DFT results

Within GGA-PBEsol, Ag2In2Sn (Cm) ((100) in-plane biaxial strain of +2%) is found to have a maximum distance from In to its first-shell neighbors of 3.311 angstrom and an out-of-plane strain normal to (100) of -3.843 %.
Within GGA-PBE, InCu7O4 (P2/m) (-3% uniaxial strain along [001]) is found to have a maximum distance from In to its first-shell neighbors of 2.462 angstrom and a mean lateral strain ε_lat of 1.515 %.
Within GGA-PBEsol, AuIn2Sb2 (P-1) ((001) in-plane biaxial strain of +1.5%) is found to have a maximum distance from In to its first-shell neighbors of 3.669 angstrom and an out-of-plane strain normal to (001) of -1.182 %.
Y2In2AlN5 (Imm2) (pressurized to 6 GPa) was studied in GGA-PBE, where its maximum distance from In to its first-shell neighbors equals 2.416 angstrom and its (V − V_0)/V_0 equals -3.323 %.